formula, case, theory, remark, result
amorphous InGaZnO4 with 6.9 OH per nm², "band of the bend of OH bonded to Ga (the lower in wavenumber of 2 such; one mode per cell) at the reacting site before the step O-GaMe2* + H2O → O-GaMe(OH)* + CH4 (earlier: GaMe3 binds at O-H and loses Me as CH4), 1.2 nm² cell", rev-vdW-DF2, "such values missed their lab check in r2SCAN+rVV10; one small patch, and a learned potential made the glass", harmonic wavenumber 833 cm-1
α-cristobalite SiO2(101) with 4.9 single silanols per nm², "band of the bend of OH bonded to Si (one mode per cell) at the reacting site before the step Hf-O-H* + GaMe3 → Hf-O-GaMe2* + CH4 (earlier: HfCl4 binds at O-H and loses Cl as HCl, then H2O replaces the grafted group's Cl with OH, releasing HCl (three times)), 1.6 nm² cell", rev-vdW-DF2, such values missed their lab check in r2SCAN+rVV10, harmonic wavenumber 1073 cm-1
"Si(100)-(2×1) with 0.5 ML OH and 0.5 ML H (one of each on every dimer, OH all on one side of the row)", "band of the antisymmetric Hf-O stretch of O bonded to Hf and Si (mixed with the Si-O stretch of O bonded to Hf and Si; one mode per cell) at the reacting site after the step O-H* + O-HfCl3* → (O)2HfCl2* + HCl (earlier: HfCl4 binds at O-H and loses Cl as HCl), 1.2 nm² per periodic cell", r²SCAN+rVV10, the product may have lower forms, harmonic wavenumber 535 cm-1; harmonic wavenumber with D in place of H 535 cm-1
4H-SiC, "Sc at the Si position complexed with a F interstitial defect, 4H polytype, charge -2, Cs symmetry, local vibrational mode: the highest of 4, mostly of atoms other than the defect's F", r²SCAN, -, harmonic wavenumber 1056 cm-1; harmonic wavenumber (¹³C in place of ¹²C at a C 2.24 Å from the defect's F) 1022 cm-1